Formula & Space group & System & Functional & Density of states within about 0.4 eV of the Fermi level [states/eV per atom] & Energy relative to the unstrained cell [meV/atom] & Mean in-plane stress, positive in tension [GPa] \\
\hline
Zr2Al3C4 & #194 & +2% biaxial strain in (11-20), no Poisson relaxation & PBE & 0.117 & 12.98 & 8.325 \\